Calculated properties

WC gives Y2CoWO6 [R-3] a total magnetic moment per atom of 0.30 μB per atom. MS-B86bl predicts that FeCoPd6 [P4/mmm, #123] ((001) biaxial strain, ε = -2.25%) (remark: doubtful: the run may have ended in a false, metastable or unconverged electronic or spin state) has a total magnetic moment per atom of 0.92 μB per atom.